Formula & Symmetry & Theory & Bulk modulus B0 [GPa] & experiment \\
\hline
Fe2WZn & Fm-3m & DFT-r2SCAN & 181 & - \\
AgCsCuTaTe4 & Pma2 & DFT-r2SCAN & 14 & - \\
CsF2NbO2 & Pc & DFT-r2SCAN & 53 & - \\
BeSiSe3 & Cm & DFT-r2SCAN & 40 & - \\
ScHfIrPtSb2 & Pmm2 & r²SCAN+rVV10 & 149 & - \\
Co2Ge5Li3Ni3ScTi4 & C2 & DFT-r2SCAN & 142 & - \\
BeNb4TiZn2 & I4/mcm & DFT-PBEsol & 159 & - \\
Y2ZrNb2B10 & P6mm & DFT-r2SCAN & 228 & - \\
IrN2Y & R-3m & DFT-r2SCAN & 257 & - \\
O29Sc6Si10 & C2 & DFT-r2SCAN & 133 & - \\
ordered Hf0.875Zr0.125O2 & P1 & DFT-r2SCAN & 220 & - \\
TiOsIrAl & F-43m & DFT-r2SCAN & 261 & - \\
AlB8Sc3 & P6/mmm & DFT-r2SCAN & 199 & - \\
AlLa3O & Pm-3m & r²SCAN+rVV10 & 73 & - \\
alpha-AgSbS2 & C2/c & r²SCAN+rVV10 & 32 & - \\
O6SnTiTl4 & P-1 & r²SCAN+U & 32 & - \\
cubic antiperovskite AuCa3N & - & DFT-PBEsol & 60 & - \\
ordered MgTe0.5S0.5 & R3m & r²SCAN+rVV10 & 47 & - \\
Al3BS6 & Pmn21 & DFT-r2SCAN & 28 & - \\
ScPt2Pb & P63/mmc & DFT-r2SCAN & 139 & - \\
ordered NiGe0.5Si0.5 & P21/m & DFT-r2SCAN & 163 & - \\
PdF2-type F2Ni & - & DFT-r2SCAN & 142 & F2Ni (P42/mnm): bulk modulus = 120.7 GPa (adiabatic) \\
ordered Hf0.25Ti0.75 & P63/mmc & DFT-r2SCAN & 114 & - \\
NNa3Pr & P4/nmm & DFT-r2SCAN & 20 & - \\